{"compound": "Li8Bi2Po", "space_group": "Immm, orthorhombic", "method": "r²SCAN shifted to the HSE06 gap", "calculated optical absorption onset relative to Eg [eV]": 0.39, "direct absorption edge (α = 10 μm⁻¹) [eV]": 2.46, "589 nm absorption coefficient due to k-conserving transitions [per μm]": 4.4, "limiting efficiency of a 0.5-micrometre-thick solar cell based on the direct absorption spectrum [%]": 22.8}
{"compound": "Mn2Fe3W(PO4)6", "space_group": "R3, rhombohedral", "method": "r²SCAN+U shifted to the HSE06 gap", "calculated optical absorption onset relative to Eg [eV]": 0.22, "direct absorption edge (α = 10 μm⁻¹) [eV]": 3.39, "589 nm absorption coefficient due to k-conserving transitions [per μm]": 0.68, "limiting efficiency of a 0.5-micrometre-thick solar cell based on the direct absorption spectrum [%]": 14.4}